Computed values

* CH₃C(CH)CHC(CH₂)CH₃ + O → CH₃C(CH)CHC(CH)CH₃ + OH reaction with all species adsorbed on Ru(10-15): RPBE//rev-vdW-DF2 (remark: not checked against measurements) reaction energy at infinite separation of the adsorbed species -0.07 eV
* elementary step CFO* + * → CF* + O* on Mo(110): optB88-vdW//rev-vdW-DF2 (remark: not checked against measurements) reaction energy at infinite separation of the adsorbed species -1.59 eV
* OH-terminated amorphous SiO₂ (4.1 OH nm⁻²), reaction Mo(cht)(CO)3 → Mo(cht)(CO)2* + CO (Mo(cht)(CO)3 = tricarbonyl(cycloheptatriene)molybdenum) at a full inhibitor layer of bis(dimethylamino)dimethylsilane (bound by SiMe2(NMe2)2 + H* → SiC4H12N* + C2H7N; 2.1 per nm²), less one molecule per cell,, 1.45 nm² surface unit cell: ωB97M-V//r²SCAN+rVV10 (remark: not checked against measurements; one patch of a glass that a learned potential made; the reference layer relaxed to a lower form; the slab has a lower form) E(adsorbed products) − E(separated reactants) 0.39 eV